Calculated properties

formula	space group	case	method	remark	result
the gas-phase dissociative electron attachment e⁻ + HfCl2(OMe)2 → HfCl(OMe)2⁻ + Cl	-	-	PBE0-D3(BJ)//ωB97X-D3(BJ)	not checked against measurements	0 K thermochemical threshold energy 4.74 eV
amorphous TiO2 with 4.1 OH per nm²	-	reaction C5H7O2* + H2O → Hacac + OH* at a full inhibitor layer of acetylacetone (enol) (bound by Hacac + OH* → C5H7O2* + H2O; 2.0 per nm²), 1.46 nm² cell	rev-vdW-DF2//r2SCAN+rVV10	r2SCAN+rVV10 missed its lab check on layers' densities and losses; one patch of a glass that a learned potential made	reaction barrier from the adsorbed state 0.70 eV; E_TS relative to the separated reactants 0.06 eV; final-state energy with products adsorbed, relative to reactants at infinite separation -0.01 eV; net reaction energy with reactants and products at infinite separation 0.66 eV; E_des of the gaseous product 0.67 eV
amorphous Si3N4 with 4.3 NH2 and 4.3 NH per nm², carrying the product of N-H* + Ru(EtCp)(dmpd) → N-Ru(EtCp)* + Hdmpd	-	H2 adsorbed, 1.16 nm² cell	optB88-vdW//r2SCAN+rVV10	not checked against measurements; includes a rearrangement of the surface; one patch of a glass that a learned potential made; the precursor's own reaction is doubtful; the reference surface relaxed to a lower form; the slab has a lower form	E_ads of the molecule (negative = bound) -0.20 eV
scandium-doped wurtzite Zn0.67Mg0.33O (4.17% of the cation sites) with 2.08% compensating cation vacancies	-	stress-free, one quasi-random Zn29Mg16Sc2O48 cell, single domain	r2SCAN	not checked against measurements	elastic tensor component C11 197 GPa; elastic tensor component C12 117 GPa; elastic tensor component C13 99 GPa; elastic tensor component C33 154 GPa; elastic tensor component C44 45 GPa
gaseous Ru(EtCp)Et(CO)2	-	name: dicarbonyl(ethyl)(ethylcyclopentadienyl)ruthenium	ωB97M-V//ωB97X-D3(BJ)	-	ΔE_relax (cation, neutral geometry → cation geometry) -0.52 eV
indium gallium zinc oxide (InGaZnO4)	P2/m	N substituting for O (N_O), Ga and Zn ordered in rows, charge +4, C1 symmetry, local vibrational mode: the 3rd highest of 3 found about its light atoms, mostly of atoms other than the defect's N	r2SCAN	further local modes may be missing	fraction of the mode's kinetic energy on one O atom 1.38 Å from the defect N atom 0.45; fraction of the mode's kinetic energy on one O atom 1.35 Å from the defect N atom 0.35; fraction of the mode's kinetic energy localized on the defect's N atom 0.05
bromellite (beryllium monoxide)	-	O monovacancy (V_O), charge -2, atom: O with 3 Be at 1.54 to 1.60 Å, 2.9 Å from the defect	r2SCAN ΔSCF	such values missed their lab check	O 1s core-level shift relative to the perfect crystal -2.75 eV; initial-state component of the oxygen 1s XPS chemical shift, referenced to the defect-free host -2.45 eV; final-state contribution to the O 1s core-level shift relative to the perfect crystal -0.30 eV
the reaction BH3* → BH2* + H* on Mo(110) precovered with 8.0 O per nm²	-	1.12 nm² cell	harmonic transition-state theory on rev-vdW-DF2	this method missed its lab check on clean surfaces' barriers; the layer rearranges into a higher form than its reference, and a lower one may exist	log10 k_fwd (s⁻¹) at 200 °C 11.2; log10 k_fwd (s⁻¹) at 300 °C 11.6; log10 k_fwd (s⁻¹) at 400 °C 11.9
I2 surface species on a CoSi2(111) slab with silicon termination	-	-	detailed balance with unit sticking on rev-vdW-DF2	this method missed its lab check on binding energies; some starts fell apart, so it may be short-lived	log10 of the rate constant for desorption in s⁻¹ at 200 °C 4.1; log10 of the rate constant for desorption in s⁻¹ at 300 °C 6.0; log10 of the rate constant for desorption in s⁻¹ at 400 °C 7.4
AuAl2	Fm-3m	O trapped at a vacancy of Al	RPBE on rescaled r2SCAN geometries	not checked against measurements	log₁₀(N_vac/N_host) for a trapped O fraction of 0.5 at T = 100 °C -12.2; log₁₀(N_vac/N_host) for a trapped O fraction of 0.5 at T = 400 °C -6.8; log₁₀(N_vac/N_host) for a trapped O fraction of 0.5 at T = 800 °C -4.3
(2×1)-reconstructed Si(100) surface with each dimer atom capped by one Cl	-	C atom (in C4H10Ga; bonded to 3 H and C; one of 2 alike) of reacted GaEt3 (split into C4H10ClGa (with Cl from the slab, with no bond to the surface) and C2H5 (on Si)), coverage 0.85 per nm²	HSE06 ΔSCF on r2SCAN+rVV10 geometries	not checked against measurements; other products may be lower	C 1s chemical shift ΔE_b against C with 3 H and one C as neighbours in triethylgallium vapour -0.80 eV
V_O near the a-ZrO2/a-Al2O3 interface	-	0.9 Å into the amorphous Al2O3 from interface 1, at a site bonded to 2 Al + 1 Zr	HSE06	one site in one model; includes a wider rearrangement of the stack; not converged with the cell's size; a lower structure may be missing; this method missed its lab check	E_t − E_v (+2/0), a-ZrO2 4.11 eV; E_C − E_t (+2/0, a-ZrO2) 0.96 eV; E_t − E_v (+2/0), a-Al2O3 4.13 eV; E_C − E_t (+2/0, a-Al2O3) 1.31 eV
one Ir atom on free-standing monolayer h-BN with a 21.8° tilt boundary of pentagons and heptagons, with N-N bonds	-	-	r2SCAN+rVV10	this method missed its lab check	E_ads at the most favorable site, referenced to the isolated atom, positive for binding 2.30 eV; relative energy of the deepest site (zero: Ir atom in its bulk) 5.28 eV; energy of the lowest-energy site referenced to the adatom on the pristine sheet -1.24 eV
6-atom rhodium cluster on the (111) surface of rhodium	-	unreacted with the surface	PBEsol	the same calculation in r2SCAN+rVV10 missed its lab check; its magnetic state differs between methods	energy of the heaped or upright form less the flat-lying form 1.16 eV
a-HfO2 (6.7 OH/nm²)	-	reaction [C6H6N]* + HfCl4 → Cl* + [C6H6N]HfCl3 at a full inhibitor layer of aniline (bound by aniline + OH* → C6H6N* + H2O; 4.2 per nm²), less one molecule per cell,, 1.19 nm² cell, gas at 10 Pa	transition-state theory on optB88-vdW//r2SCAN+rVV10	not checked against measurements; from a constrained structure, not a true saddle; one patch of a glass that a learned potential made; the products lie above the transition state; with estimated vibrations	log10 of the rate constant from the adsorbed state in s⁻¹ at 250 °C 7.2
polar orthorhombic (Pca21) HfO2 with N on 3.12% of the anion sites and F on 3.12% of the anion sites	-	stress-free, Hf32O60N2F2 cell	r2SCAN	-	tr(ε^S)/3 (static, relative) 21.4; low-frequency dielectric constant along [100], the long axis, at constant strain 19.2; strain-clamped static dielectric constant ε_bb 22.5; ε_33^S (static, polar axis c) 22.4